At the DFT (r2SCAN) level, an O atom (bonded to 1 Ga and 2 Zn; to 1 In, 1 Ga and 1 Zn without the defect; 2.91 Å from the defect) at an O vacancy holding one H (charge -1; as H on metal; the missing O was bonded to 1 Ga and 2 Zn; nearest metals Ga at 1.8 Å, Zn at 2.1 Å, In at 2.5 Å, Zn at 3.0 Å and Zn at 3.4 Å) in amorphous form of InGaZnO$_{4}$ (remark: such values missed their lab check; a learned potential made the glass; metals trap two of the electrons, and in HSE06 such forms are almost never as stable as charge +1; includes a lasting rearrangement of the glass) shows a NQCC C_Q for ¹⁷O of 5.28 MHz and an EFG asymmetry parameter η of 0.49.